Simulation summary

MgZnC in P-43m
functional: hybrid DFT (HSE06)
computed energy band gap: 1.80 eV

Cd2SeTe in P3m1
functional: bond-order (force field)
elastic-constant Debye temperature T_D: 186.5 K

MnCo2Ni9 in P4/mmm, pressurized to 4 GPa
functional: MACE-MPA-0 (machine-learned potential)
stiffness matrix element C44: 141.5 GPa
Poisson's ratio (Voigt–Reuss–Hill average): 0.291
longitudinal sound speed in the polycrystalline material: 6.450 km/s
v_t (polycrystal): 3.502 km/s
elastic-constant Debye temperature T_D: 524.2 K

PbGe3O8 in C2/m, -0.8% uniaxial strain parallel to [010]
functional: DFT (r2SCAN)
computed energy band gap: 1.07 eV

AgCu2GaTe4 in Amm2
functional: MS-PBEl
remark: doubtful: it includes the strain energy of another functional's geometry
configurational energy (I-42m ordering taken as zero): 2.807 meV atom⁻¹

CeCoAl4 in Cmcm
functional: DFT (PBEsol)
enthalpy of formation: -0.48 eV/atom

YNi2Zn in Pmma, [100]–[001] shear strain: +3.6%
functional: DFT (PBEsol)
average DOS within approximately ±0.2 eV of the Fermi level: 0.701 states/eV per atom
E_strain: 1.119 meV atom⁻¹
shearing stress: 0.732 GPa

AlB5N5As in P-6m2
functional: RPA@r2SCAN
enthalpy of formation: 0.01 eV/atom

Ta6NiAs2 in P-62m
functional: DFT (r2SCAN)
computed energy band gap: 0.00 eV

Pb5CdSe3Te3 in P3m1, (11-20)-plane biaxial strain: -4.5%
functional: DFT (r2SCAN)
volume per atom: 29.6 A^3/atom

HfTiVTe6 in P3m1
functional: PBEsol+DMFT
largest persistent d-electron local moment in the paramagnet: 1.555 Bohr magnetons
largest instantaneous d-shell magnetic moment: 2.326 Bohr magnetons
mass enhancement m*/m: 2.295

Zr6AuSn in Pm-3
functional: WC
average DOS within approximately ±0.2 eV of the Fermi level: 0.592 states/eV per atom